With r2SCAN+D3(BJ)-ATM, we obtain for the (100) surface plane of AlBAs2 (#115) (film 9.1 angstroms in thickness) a surface energy γ of 1.0 J m⁻².
With PBEsol, we obtain for Ga_In^0 in Ga3InP3Sb (#6) (32-atom cell, chemical potentials of the pure elements) a formation enthalpy of -0.5 eV.
With r2SCAN+SOC, we obtain for SrHgSn (Cmc21) a mean density of states in a window of roughly ±0.4 eV centred on EF of 0.173 states/eV per atom.
Calculations on Hf3Zr5O4 (hafnium zirconium oxide) (#44) with r2SCAN yield a mean interatomic distance between hafnium and its 3 nearest neighbouring atoms of 2.243 angstrom.
Calculations on the (100) surface plane of Sr-Rh-Sn compound SrRh2Sn2 (#139) (film 6.6 angstroms in thickness) with HSE06 (remark: doubtful: it includes the strain energy of another functional's geometry) yield a surface energy γ of 1.2 J m⁻².
With PBEsol, we obtain for V_Co^0 in Ca3CoMnO6 (calcium cobalt manganese oxide) (#167) (44-atom cell, chemical potentials of the pure elements) a formation enthalpy of 0.6 eV.
With HISS, we obtain for Se_Br (5-fold site) in K2NiBr5 (potassium nickel bromide) (#123) (1 out of 20) (remark: doubtful: the cells may differ in a second way, such as a distortion that only some of them made, so their differences needn't come from the stated change) a cell spin magnetic moment of 3 μ_B and a largest local magnetic moment (spin contribution) of 1.665 μ_B.
With LDA, we obtain for the (010) surface of PuOsB4 (Cmmm) (9.4 Å film) (remark: not the ground state) a mean density of states in a window of roughly ±0.2 eV centred on EF of 1.184 states/eV per atom, a spin polarization near the Fermi level of 77.26 % and a largest local magnetic moment (spin contribution) of 4.217 μ_B.